Relaxed structures from a DFT study of a Mo vacancy near the interface of amorphous HfO2 on monolayer MoS2

They can include metastable forms and reference structures, such as a clean host or a free molecule. Learned potentials proposed many of the starting structures, and made any amorphous part.

A periodic cell (H8Hf46Mo15O96S32, charge +2), relaxed in r2SCAN+rVV10:
197
Lattice="12.6898 0 0 0 10.9897 0 0 0 19.6023" pbc="T T T"
S 7.505 1.618 1.547
S 5.911 4.353 1.521
S 1.102 6.953 1.498
S 4.27 7.119 1.539
S 7.477 7.102 1.509
S 10.671 7.112 1.5
S 5.929 9.888 1.537
S 9.075 9.89 1.523
S 1.161 1.563 1.607
S 4.311 1.583 1.556
S 10.669 1.624 1.584
S 2.716 4.317 1.551
S 9.086 4.342 1.552
S 12.238 4.268 1.565
S 2.809 9.844 1.577
S 12.619 9.688 2.237
Mo 12.283 6.14 3.031
Mo 5.923 0.705 3.11
Mo 9.088 0.692 3.118
Mo 4.337 3.447 3.085
Mo 7.494 3.456 3.099
Mo 2.717 6.138 3.12
Mo 5.891 6.202 3.069
Mo 9.071 6.188 3.073
Mo 7.477 8.932 3.071
Mo 10.538 8.9 3.102
Mo 4.344 8.986 3.065
Mo 2.786 0.695 3.212
Mo 12.226 0.834 3.179
Mo 1.156 3.404 3.153
Mo 10.64 3.455 3.156
S 12.397 9.739 4.362
S 5.907 4.394 4.642
S 1.205 7.058 4.611
S 4.305 7.133 4.632
S 7.471 7.108 4.631
S 10.654 7.097 4.623
S 9.025 9.828 4.628
S 7.49 1.628 4.672
S 10.607 1.635 4.731
S 4.384 1.666 4.684
S 2.775 4.326 4.677
S 9.045 4.399 4.682
S 12.261 4.391 4.686
S 2.789 9.933 4.683
S 5.917 9.856 4.668
S 1.131 1.609 4.755
H 9.067 10.028 6.77
O 11.916 10.523 7.066
O 2.531 1.973 7.177
H 9.189 3.326 7.181
H 11.162 7.361 7.171
O 12.141 2.481 7.25
H 6.355 5.354 7.435
O 12.108 7.443 7.35
O 9.201 10.756 7.383
O 6.776 6.23 7.518
Hf 10.811 1.105 7.585
O 1.639 4.709 7.583
O 3.684 6.559 7.606
O 5.371 3.807 7.763
O 4.348 9.736 7.79
O 9.089 2.704 7.92
O 1.936 9.732 7.918
O 5.215 1.022 8.231
Hf 3.142 0.458 8.297
Hf 1.087 2.8 8.325
Hf 3.646 4.667 8.27
O 11.059 4.912 8.314
Hf 0.001 9.225 8.363
O 7.621 8.916 8.457
Hf 0.14 5.76 8.552
Hf 3.287 8.167 8.604
Hf 6.634 2.517 8.655
Hf 6.022 10.141 8.837
O 1.312 7.483 8.999
O 7.548 0.61 9.245
Hf 7.257 6.978 9.241
O 1.051 1.042 9.252
O 9.163 6.359 9.415
O 10.748 8.766 9.376
Hf 9.15 9.986 9.426
O 10.609 0.589 9.463
O 3.005 3.12 9.549
O 7.536 4.313 9.529
O 5.345 8.029 9.544
Hf 9.664 4.322 9.606
O 0.615 4.195 9.863
O 3.762 5.468 10.147
O 3.196 0.117 10.296
O 0.467 9.654 10.315
O 12.254 6.482 10.437
O 5.989 2.474 10.512
O 11.178 3.109 10.566
O 3.091 8.219 10.723
O 8.492 8.471 10.842
O 5.825 10.516 10.764
Hf 10.267 7.275 10.936
O 8.613 2.582 11.009
O 6.542 6.153 11.06
Hf 1.195 0.46 11.164
Hf 0.916 7.9 11.154
Hf 10.367 1.497 11.337
Hf 4.663 6.916 11.275
O 8.933 10.87 11.314
Hf 7.151 0.999 11.423
Hf 3.011 3.908 11.441
O 10.316 5.265 11.369
Hf 6.904 4.098 11.546
Hf 12.262 4.598 11.629
Hf 4.077 10.139 11.848
O 1.575 5.327 11.95
O 1.835 2.234 12.069
O 11.687 8.214 12.116
O 12.101 0.689 12.216
O 4.949 4.178 12.279
O 5.271 8.543 12.467
O 2.1 10.172 12.457
Hf 8.322 9.234 12.762
O 4.583 0.574 13.04
O 6.919 2.37 13.035
O 8.25 4.622 13.032
O 9.342 7.33 12.983
O 1.56 7.815 13.008
O 3.816 6.482 13.118
O 7.18 10.81 13.168
O 9.869 1.634 13.311
O 12.362 3.506 13.362
O 10.008 9.773 13.541
O 12.253 6.085 13.624
O 2.854 3.944 13.672
Hf 1.855 6.005 13.968
Hf 1.386 2.527 14.129
Hf 11.129 7.878 14.053
Hf 11.24 0.294 14.156
O 6.087 5.896 14.192
Hf 8.601 2.966 14.285
Hf 5.082 7.685 14.316
Hf 5.957 0.838 14.435
Hf 4.71 4.402 14.434
Hf 8.12 6.232 14.392
O 7.248 8.263 14.383
Hf 1.666 9.389 14.363
O 12.317 9.523 14.559
O 1.772 0.478 14.656
O 3.628 9.056 14.816
O 4.866 2.451 15.146
O 10.062 6.119 15.133
Hf 11.635 4.724 15.157
O 1.004 4.502 15.307
O 12.515 1.698 15.362
O 1.452 7.472 15.358
O 7.59 1.731 15.536
O 10.252 3.216 15.47
O 7.882 4.481 15.523
O 3.507 5.763 15.461
O 5.782 10.265 15.675
O 10.246 0.491 15.842
O 9.988 8.671 15.901
O 2.337 2.534 16.106
O 5.311 7.752 16.347
O 12.061 6.515 16.376
O 7.918 6.896 16.489
O 5.357 4.457 16.621
Hf 7.148 8.859 16.561
O 1.714 9.62 16.629
Hf 1.35 0.661 16.709
Hf 3.963 9.458 16.83
Hf 11.296 2.043 17.043
Hf 4.303 2.399 17.105
Hf 10.249 7.06 17.102
O 11.905 4.044 17.158
Hf 0.904 7.677 17.225
O 8.15 10.47 17.213
O 3.412 0.473 17.302
Hf 1.298 3.931 17.276
Hf 7.255 5.034 17.328
O 12.145 0.072 17.436
Hf 3.871 5.935 17.433
Hf 10.338 10.125 17.374
Hf 7.817 1.508 17.5
O 1.698 5.868 17.845
O 3.137 7.864 17.797
O 5.877 1.514 17.945
O 11.706 8.404 17.949
O 0.619 2.167 18.024
O 3.319 3.938 18.069
O 5.727 9.37 18.146
O 9.818 1.238 18.235
O 7.882 3.399 18.159
O 9.247 5.621 18.249
O 9.08 8.457 18.315
H 9.627 4.787 18.549
O 5.721 6.107 18.536
H 5.927 10.256 18.488
H 5.872 7.01 18.849
H 8.959 8.149 19.218

A periodic cell (H8Hf46Mo15O96S32, charge +2), relaxed in r2SCAN+rVV10:
197
Lattice="12.6898 0 0 0 10.9897 0 0 0 19.6023" pbc="T T T"
S 6.036 4.082 1.538
S 1.289 6.704 1.526
S 4.403 6.845 1.533
S 7.64 6.839 1.533
S 2.996 9.646 1.481
S 1.271 1.263 1.644
S 4.456 1.334 1.58
S 7.652 1.345 1.556
S 2.85 4.005 1.589
S 12.401 4.049 1.614
S 9.249 4.086 1.569
S 10.868 6.871 1.617
S 6.102 9.609 1.557
S 9.284 9.591 1.631
S 10.837 1.319 1.652
S 12.613 9.476 1.998
Mo 4.456 8.717 3.048
Mo 6.064 0.434 3.12
Mo 4.472 3.17 3.129
Mo 7.631 3.187 3.104
Mo 2.82 5.883 3.079
Mo 6.027 5.931 3.076
Mo 9.218 5.932 3.111
Mo 7.631 8.651 3.118
Mo 2.902 0.386 3.175
Mo 9.205 0.434 3.16
Mo 1.288 3.119 3.183
Mo 10.799 3.176 3.174
Mo 12.434 5.893 3.176
Mo 10.811 8.68 3.236
Mo 12.372 0.428 3.266
S 4.418 6.863 4.605
S 2.875 9.566 4.628
S 4.491 1.35 4.69
S 7.608 1.372 4.693
S 2.896 4.083 4.697
S 6.051 4.123 4.657
S 9.187 4.124 4.684
S 12.391 4.067 4.725
S 1.276 6.799 4.672
S 7.601 6.826 4.655
S 10.78 6.811 4.707
S 6.037 9.575 4.664
S 9.163 9.562 4.681
S 1.295 1.304 4.761
S 10.73 1.363 4.752
S 12.38 9.625 4.966
O 11.913 10 6.427
H 9.374 10.152 6.59
H 8.772 3.695 7.15
O 2.481 2.095 7.22
H 10.974 7.352 7.208
O 12.072 2.254 7.276
O 9.427 10.783 7.324
H 6.239 5.484 7.421
O 11.917 7.374 7.414
O 6.716 6.324 7.539
Hf 10.325 1.595 7.577
O 1.496 4.738 7.584
O 3.589 6.607 7.612
O 8.724 2.938 7.763
O 5.269 3.912 7.763
O 4.285 9.817 7.771
O 1.844 9.818 7.854
O 5.139 1.111 8.233
Hf 3.076 0.529 8.28
Hf 0.995 2.818 8.347
Hf 3.521 4.711 8.252
O 10.953 4.756 8.346
Hf 12.68 9.144 8.332
O 7.591 9.011 8.444
Hf 12.687 5.738 8.547
Hf 6.502 2.62 8.636
Hf 3.231 8.243 8.555
Hf 5.976 10.221 8.797
O 1.202 7.546 8.89
O 7.529 0.709 9.121
O 1.039 1.068 9.257
Hf 7.211 7.049 9.257
O 10.746 8.934 9.335
O 10.474 0.83 9.353
O 9.157 6.47 9.402
Hf 9.109 10.09 9.367
O 5.292 8.115 9.515
O 2.904 3.183 9.563
O 7.446 4.473 9.571
Hf 9.557 4.446 9.755
O 0.529 4.234 9.889
O 3.719 5.508 10.134
O 3.177 0.16 10.265
O 0.461 9.677 10.267
O 12.191 6.559 10.4
O 5.932 2.555 10.509
O 11.102 3.232 10.655
O 3.004 8.242 10.652
O 5.832 10.604 10.727
O 8.48 8.579 10.816
O 8.572 2.685 10.94
Hf 10.236 7.404 10.942
O 6.483 6.276 11.091
Hf 0.881 7.935 11.15
Hf 1.171 0.498 11.164
Hf 4.585 6.994 11.249
Hf 10.341 1.572 11.331
O 8.899 10.973 11.256
Hf 7.127 1.103 11.397
Hf 2.95 3.978 11.443
O 10.266 5.408 11.421
Hf 6.81 4.198 11.567
Hf 12.215 4.7 11.677
Hf 4.076 10.248 11.835
O 1.527 5.43 11.928
O 1.803 2.277 12.07
O 11.666 8.298 12.103
O 12.057 0.732 12.162
O 4.882 4.249 12.28
O 5.202 8.628 12.438
O 2.103 10.232 12.443
Hf 8.283 9.326 12.745
O 4.581 0.694 12.992
O 6.898 2.46 13.005
O 8.207 4.707 13
O 9.308 7.429 12.966
O 1.515 7.894 12.998
O 3.767 6.566 13.099
O 7.158 10.911 13.139
O 9.832 1.722 13.281
O 12.334 3.573 13.363
O 9.976 9.862 13.502
O 12.21 6.152 13.599
O 2.799 4.033 13.662
Hf 1.815 6.086 13.97
Hf 11.21 0.376 14.146
Hf 1.357 2.596 14.131
Hf 11.085 7.96 14.059
O 6.041 5.97 14.168
Hf 8.566 3.057 14.276
Hf 5.044 7.767 14.298
O 7.201 8.343 14.345
Hf 5.934 0.923 14.43
Hf 4.661 4.487 14.446
Hf 8.077 6.318 14.37
Hf 1.634 9.465 14.358
O 12.28 9.608 14.534
O 1.736 0.55 14.639
O 3.59 9.133 14.806
O 4.819 2.521 15.125
O 10.019 6.191 15.104
Hf 11.596 4.802 15.162
O 12.477 1.772 15.342
O 0.965 4.587 15.305
O 1.402 7.553 15.346
O 3.465 5.855 15.449
O 7.554 1.817 15.512
O 10.217 3.292 15.451
O 7.837 4.564 15.491
O 5.744 10.339 15.638
O 10.206 0.564 15.806
O 9.958 8.738 15.858
O 2.294 2.611 16.092
O 12.012 6.602 16.346
O 5.274 7.832 16.325
O 7.882 6.971 16.451
O 5.315 4.533 16.588
Hf 7.106 8.933 16.558
O 1.672 9.692 16.615
Hf 1.309 0.735 16.702
Hf 3.924 9.533 16.825
Hf 11.258 2.114 17.036
Hf 4.264 2.472 17.093
O 11.864 4.122 17.148
Hf 10.198 7.138 17.089
O 8.112 10.553 17.148
Hf 0.856 7.756 17.221
O 3.372 0.549 17.28
Hf 1.258 4.005 17.274
Hf 7.226 5.107 17.312
Hf 10.293 10.205 17.349
O 12.103 0.141 17.398
Hf 3.831 6.012 17.429
Hf 7.783 1.581 17.487
O 1.654 5.949 17.809
O 3.098 7.937 17.777
O 5.84 1.59 17.914
O 11.642 8.477 17.923
O 0.573 2.235 18.002
O 3.28 4.019 18.043
O 7.857 3.469 18.121
O 5.686 9.462 18.118
O 9.781 1.298 18.198
O 9.196 5.696 18.224
O 9.003 8.543 18.256
O 5.703 6.148 18.499
H 5.873 10.336 18.495
H 9.571 4.892 18.604
H 5.864 6.994 18.934
H 8.903 8.335 19.191

A periodic cell (H8Hf46Mo15O96S32, charge +2), relaxed in r2SCAN+rVV10:
197
Lattice="12.6898 0 0 0 10.9897 0 0 0 19.6023" pbc="T T T"
S 1.115 1.611 1.519
S 7.485 1.649 1.534
S 4.349 1.691 1.524
S 5.882 4.379 1.545
S 4.258 7.144 1.538
S 7.46 7.106 1.519
S 5.885 9.907 1.513
S 9.067 9.891 1.525
S 2.828 10.003 1.454
S 10.633 1.658 1.55
S 2.721 4.319 1.559
S 9.052 4.383 1.556
S 12.24 4.387 1.582
S 1.18 7.047 1.592
S 10.682 7.114 1.583
S 12.587 9.651 2.242
Mo 2.771 0.706 3.027
Mo 5.898 0.727 3.086
Mo 9.063 0.711 3.096
Mo 12.194 0.848 3.127
Mo 1.136 3.42 3.124
Mo 4.314 3.465 3.124
Mo 7.469 3.476 3.107
Mo 10.619 3.474 3.131
Mo 2.691 6.151 3.081
Mo 5.865 6.22 3.083
Mo 9.046 6.211 3.108
Mo 10.521 8.916 3.128
Mo 4.316 9.004 3.087
Mo 7.447 8.952 3.054
Mo 12.255 6.163 3.21
S 12.392 9.814 4.369
S 7.432 7.144 4.64
S 4.266 7.153 4.63
S 2.756 9.84 4.591
S 5.902 9.879 4.642
S 8.98 9.858 4.622
S 1.13 1.588 4.666
S 4.303 1.601 4.655
S 7.463 1.637 4.659
S 10.591 1.64 4.695
S 12.219 4.312 4.703
S 2.725 4.352 4.688
S 5.887 4.408 4.665
S 9.031 4.399 4.684
S 1.089 7.026 4.686
S 10.592 7.128 4.703
H 9.033 10.025 6.76
O 11.917 10.509 7.048
O 2.525 1.958 7.164
O 12.142 2.462 7.231
H 9.189 3.314 7.171
H 11.147 7.351 7.202
H 6.36 5.338 7.432
O 12.097 7.428 7.358
O 9.205 10.74 7.378
O 6.784 6.213 7.511
Hf 10.81 1.09 7.573
O 1.635 4.698 7.578
O 3.684 6.544 7.601
O 5.372 3.794 7.759
O 4.349 9.723 7.781
O 9.091 2.689 7.909
O 1.937 9.719 7.908
O 5.215 1.009 8.223
Hf 3.143 0.445 8.284
Hf 1.085 2.785 8.311
Hf 3.646 4.652 8.264
O 11.063 4.894 8.307
O 7.623 8.903 8.448
Hf 0.004 9.215 8.354
Hf 6.635 2.503 8.648
Hf 0.141 5.745 8.551
Hf 3.289 8.155 8.595
Hf 6.023 10.128 8.829
O 1.312 7.472 8.992
O 7.549 0.597 9.238
O 1.049 1.029 9.242
Hf 7.261 6.965 9.234
O 9.166 6.345 9.407
O 10.75 8.752 9.37
Hf 9.152 9.971 9.418
O 10.613 0.575 9.45
O 3.004 3.104 9.54
O 7.539 4.298 9.522
O 5.347 8.015 9.535
Hf 9.667 4.307 9.6
O 0.616 4.178 9.858
O 3.763 5.451 10.141
O 3.196 0.103 10.285
O 0.467 9.643 10.305
O 12.257 6.468 10.435
O 5.991 2.459 10.505
O 11.18 3.093 10.559
O 3.094 8.205 10.714
O 8.493 8.455 10.834
O 5.826 10.503 10.755
Hf 10.269 7.261 10.93
O 8.616 2.566 11.001
O 6.544 6.138 11.051
Hf 0.917 7.89 11.147
Hf 1.197 0.447 11.155
Hf 10.37 1.481 11.329
Hf 4.665 6.902 11.266
O 8.937 10.855 11.305
Hf 7.154 0.985 11.414
Hf 3.013 3.892 11.433
O 10.319 5.25 11.362
Hf 6.906 4.084 11.538
Hf 12.265 4.583 11.623
Hf 4.078 10.125 11.837
O 1.578 5.309 11.944
O 1.838 2.218 12.062
O 11.689 8.203 12.109
O 12.103 0.674 12.209
O 4.953 4.164 12.272
O 2.1 10.157 12.446
O 5.273 8.529 12.458
Hf 8.325 9.219 12.754
O 4.584 0.559 13.031
O 6.922 2.355 13.027
O 8.253 4.608 13.025
O 9.346 7.315 12.976
O 1.564 7.799 13
O 3.82 6.467 13.111
O 7.182 10.794 13.159
O 9.872 1.619 13.303
O 12.365 3.49 13.356
O 10.01 9.758 13.536
O 12.255 6.07 13.616
O 2.859 3.928 13.664
Hf 1.859 5.99 13.96
Hf 11.133 7.864 14.046
Hf 11.242 0.28 14.149
Hf 1.391 2.512 14.121
O 6.091 5.881 14.185
Hf 8.604 2.951 14.278
Hf 5.086 7.671 14.307
Hf 5.959 0.824 14.425
Hf 4.714 4.388 14.427
Hf 8.124 6.217 14.386
O 7.252 8.248 14.374
Hf 1.67 9.374 14.355
O 1.778 0.463 14.647
O 12.321 9.51 14.551
O 3.632 9.042 14.807
O 4.871 2.437 15.138
Hf 11.639 4.71 15.149
O 10.066 6.105 15.127
O 1.008 4.488 15.298
O 1.456 7.457 15.35
O 12.519 1.682 15.352
O 7.594 1.714 15.527
O 10.256 3.201 15.461
O 7.887 4.468 15.517
O 3.509 5.745 15.455
O 5.787 10.25 15.665
O 10.25 0.476 15.837
O 9.996 8.655 15.896
O 2.342 2.52 16.097
O 5.314 7.737 16.337
O 12.068 6.498 16.37
O 7.923 6.884 16.485
O 5.363 4.442 16.615
Hf 7.149 8.845 16.551
O 1.72 9.605 16.62
Hf 1.356 0.646 16.699
Hf 3.966 9.442 16.821
Hf 11.302 2.028 17.034
Hf 4.308 2.385 17.097
O 11.909 4.028 17.149
Hf 10.258 7.046 17.097
Hf 0.911 7.661 17.219
O 8.156 10.449 17.209
O 3.417 0.459 17.295
Hf 1.303 3.918 17.267
Hf 7.261 5.019 17.323
O 12.152 0.058 17.428
Hf 3.876 5.918 17.427
Hf 10.346 10.107 17.369
Hf 7.822 1.49 17.49
O 1.704 5.853 17.842
O 3.142 7.848 17.787
O 5.883 1.496 17.934
O 11.717 8.39 17.941
O 0.623 2.154 18.011
O 7.89 3.381 18.148
O 3.324 3.921 18.062
O 5.731 9.353 18.135
O 9.824 1.22 18.229
O 9.255 5.606 18.242
O 9.102 8.443 18.321
H 9.635 4.773 18.545
O 5.725 6.09 18.531
H 5.931 10.239 18.479
H 5.879 6.989 18.851
H 9.002 8.136 19.227

A periodic cell (H8Hf46Mo15O96S32, charge +3, net moment 1 μB), relaxed in r2SCAN+rVV10:
197
Lattice="12.6898 0 0 0 10.9897 0 0 0 19.6023" pbc="T T T"
S 12.371 9.738 1.414
S 1.328 1.424 1.524
S 4.478 1.456 1.546
S 7.625 1.464 1.494
S 10.809 1.478 1.494
S 6.042 4.198 1.528
S 9.239 4.186 1.506
S 12.439 4.164 1.519
S 7.625 6.927 1.492
S 10.851 6.925 1.47
S 6.039 9.703 1.542
S 9.209 9.729 1.474
S 2.884 4.183 1.573
S 1.319 6.974 1.618
S 4.428 6.963 1.585
S 2.877 9.687 1.605
Mo 9.22 0.549 3.04
Mo 12.381 0.521 3.029
Mo 9.24 6.032 3.036
Mo 7.647 8.76 3.044
Mo 10.831 8.795 2.982
Mo 2.917 0.513 3.112
Mo 6.07 0.539 3.092
Mo 1.304 3.241 3.115
Mo 4.484 3.278 3.117
Mo 7.648 3.288 3.065
Mo 10.824 3.291 3.078
Mo 2.876 5.991 3.148
Mo 6.057 6.032 3.088
Mo 12.443 5.995 3.068
Mo 4.491 8.803 3.137
S 12.485 9.627 4.441
S 9.258 9.673 4.543
S 1.27 1.378 4.639
S 10.794 1.434 4.604
S 7.66 1.462 4.632
S 6.085 4.204 4.649
S 9.236 4.219 4.623
S 7.67 6.948 4.618
S 10.832 6.963 4.562
S 4.496 1.439 4.673
S 2.894 4.147 4.697
S 12.405 4.186 4.654
S 1.313 6.876 4.677
S 4.49 6.941 4.682
S 2.922 9.672 4.665
S 6.119 9.698 4.66
H 9.017 10.057 6.714
H 11.131 7.444 7.06
O 11.83 10.611 7.137
O 2.507 2.032 7.163
O 12.041 2.521 7.194
H 9.027 3.403 7.166
O 12.053 7.501 7.34
O 9.105 10.783 7.34
H 6.265 5.412 7.427
Hf 10.682 1.166 7.535
O 6.692 6.283 7.516
O 3.587 6.592 7.636
O 1.52 4.777 7.694
O 5.279 3.853 7.815
O 4.299 9.785 7.782
O 8.941 2.778 7.907
O 1.883 9.787 7.9
O 5.163 1.073 8.244
Hf 1.006 2.797 8.219
Hf 3.097 0.494 8.287
Hf 3.57 4.72 8.331
O 10.988 4.944 8.319
Hf 12.631 9.305 8.363
Hf 0.01 5.859 8.541
O 7.567 8.949 8.48
Hf 3.217 8.227 8.598
Hf 6.581 2.572 8.656
Hf 5.974 10.182 8.84
O 1.233 7.549 9.002
O 7.498 0.654 9.249
O 1.013 1.091 9.226
Hf 7.19 7.002 9.246
O 10.509 0.688 9.427
O 9.115 6.422 9.409
O 10.702 8.823 9.386
Hf 9.096 10.036 9.413
O 7.46 4.411 9.543
O 5.289 8.08 9.538
O 2.796 3.232 9.6
Hf 9.572 4.394 9.628
O 0.378 4.065 9.893
O 3.783 5.466 10.205
O 3.156 0.176 10.286
O 0.407 9.734 10.307
O 5.957 2.527 10.521
O 12.221 6.505 10.452
O 11.171 3.201 10.569
O 3.028 8.265 10.702
O 5.777 10.566 10.768
Hf 10.206 7.341 10.946
O 8.452 8.533 10.856
O 8.609 2.672 10.973
O 6.489 6.218 11.098
Hf 0.855 7.984 11.144
Hf 1.161 0.529 11.152
Hf 10.329 1.544 11.321
Hf 4.612 6.998 11.273
O 8.906 10.933 11.311
Hf 7.114 1.039 11.416
O 10.24 5.327 11.383
Hf 3.021 3.916 11.524
Hf 6.857 4.154 11.572
Hf 12.179 4.686 11.759
O 1.525 5.283 11.923
Hf 4.031 10.21 11.861
O 1.837 2.245 12.119
O 11.64 8.256 12.116
O 12.059 0.748 12.188
O 4.939 4.164 12.353
O 2.038 10.2 12.436
O 5.195 8.605 12.485
Hf 8.277 9.276 12.777
O 4.533 0.645 13.042
O 6.913 2.396 13.025
O 8.21 4.66 13.042
O 9.297 7.375 12.993
O 1.51 7.827 12.991
O 3.766 6.507 13.1
O 7.123 10.844 13.155
O 9.828 1.679 13.292
O 12.302 3.511 13.397
O 9.972 9.813 13.537
O 12.184 6.081 13.577
O 2.818 3.985 13.714
Hf 1.83 6.039 13.971
Hf 11.199 0.34 14.145
Hf 11.076 7.919 14.066
Hf 1.355 2.546 14.161
O 6.037 5.934 14.206
Hf 8.557 2.999 14.296
Hf 5.029 7.717 14.327
Hf 5.92 0.872 14.443
Hf 8.067 6.269 14.397
O 7.193 8.301 14.382
Hf 1.619 9.418 14.354
Hf 4.681 4.433 14.483
O 12.274 9.562 14.549
O 1.735 0.503 14.665
O 3.573 9.089 14.82
O 10.008 6.134 15.128
O 4.823 2.472 15.172
Hf 11.584 4.751 15.176
O 0.957 4.546 15.316
O 1.404 7.499 15.343
O 12.475 1.72 15.373
O 7.543 1.764 15.54
O 10.209 3.241 15.481
O 7.818 4.507 15.524
O 3.471 5.829 15.463
O 5.729 10.3 15.672
O 10.211 0.514 15.827
O 9.937 8.694 15.881
O 2.284 2.562 16.12
O 12.005 6.577 16.328
O 5.263 7.792 16.355
O 7.867 6.921 16.477
O 5.299 4.492 16.633
Hf 7.1 8.89 16.57
O 1.654 9.643 16.625
Hf 1.291 0.684 16.722
Hf 3.911 9.492 16.835
Hf 11.244 2.075 17.052
Hf 4.248 2.419 17.125
Hf 10.185 7.085 17.092
O 11.851 4.091 17.168
Hf 0.844 7.714 17.216
O 8.101 10.512 17.19
O 3.35 0.5 17.323
Hf 1.244 3.965 17.289
Hf 7.206 5.065 17.336
O 12.087 0.099 17.446
Hf 3.817 5.974 17.444
Hf 10.275 10.159 17.362
Hf 7.763 1.543 17.51
O 1.63 5.91 17.85
O 3.084 7.898 17.8
O 11.633 8.42 17.943
O 5.821 1.537 17.96
O 0.556 2.2 18.026
O 3.26 3.977 18.071
O 5.673 9.423 18.145
O 9.76 1.272 18.216
O 7.824 3.431 18.167
O 9.191 5.649 18.244
O 8.984 8.48 18.265
O 5.673 6.137 18.539
H 5.865 10.315 18.477
H 9.571 4.824 18.568
H 5.829 7.036 18.858
H 8.841 8.204 19.174
